When one impact of a neutral 50 eV Ar atom on fluorinated monoclinic HfO2(-111), with 18.3 F per nm² (incident along the normal, aimed at a point 0.1 Å from the highest Hf atom, on a line that passes 0.54 Å from F 1.8 Å above the top and 0.10 Å from Hf at the top, slab at 0 K, at the moment of the greatest force on the projectile) is calculated with r2SCAN molecular dynamics (remark: one trajectory, not a mean), the force F exerted on the projectile is 45.4 eV/Å, the projectile distance to the closest fluorine atom is 1.38 Å and the projectile depth coordinate measured from the host's highest atom (positive into the solid) is -2.64 Å.

When one impact of a neutral 50 eV Ar atom on adsorbate-free MgO(100) (incident along the normal, on a line that passes 1.09 Å from O at the top and 1.11 Å from Mg at the top, slab at 0 K, at the moment of the greatest force on the projectile) is calculated with r2SCAN molecular dynamics (remark: one trajectory, not a mean), the force F exerted on the projectile is 41.3 eV/Å, the projectile distance to the closest magnesium atom is 1.52 Å and the projectile depth coordinate measured from the host's highest atom (positive into the solid) is -0.77 Å.

We ran r2SCAN molecular dynamics on one impact of a neutral 75 eV Ar atom on bare Ru(0001) (incident along the normal, aimed at a point 0.1 Å from the highest Ru atom, on a line that passes 0.10 Å from Ru at the top and 1.48 Å from Ru 2.0 Å below the top, slab at 0 K, at the moment of the greatest force on the projectile) (remark: one trajectory, not a mean) and found that its force F exerted on the projectile is 215.8 eV/Å, its projectile distance to the closest ruthenium atom is 1.20 Å, its projectile depth coordinate measured from the host's highest atom (positive into the solid) is -1.11 Å and its projectile KE is 6.58 eV.

We ran r2SCAN molecular dynamics on one impact of a neutral 25 eV Ar atom on single WS₂ sheet (normal incidence, impact line 1.08 Å from a top S atom and 1.12 Å from a W atom 1.6 Å below the top, slab at 0 K, at peak force on the projectile) (remark: one trajectory, not a mean) and found that its force F exerted on the projectile is 19.9 eV/Å, its projectile distance to the closest sulfur atom is 1.76 Å, its projectile depth coordinate measured from the host's highest atom (positive into the solid) is -1.00 Å and its projectile KE is 11.52 eV.

We ran r2SCAN molecular dynamics on one impact of a neutral 50 eV Ar atom on (100) surface of silicon, initially bare with p(2×2) buckled dimers, after addition of 13.5 fluorine atoms per square nanometer (impact along the surface normal, aimed at 0.1 Å from the centre of the broadest gap between the top-lying atoms, b = 1.44 Å relative to F 0.5 Å below the top and b = 0.89 Å relative to Si 3.5 Å below the top, slab at 0 K, at the peak of the force on the projectile) (remark: one trajectory, not a mean) and found that its force F exerted on the projectile is 63.0 eV/Å, its projectile distance to the closest silicon atom is 1.41 Å and its projectile KE is 11.86 eV.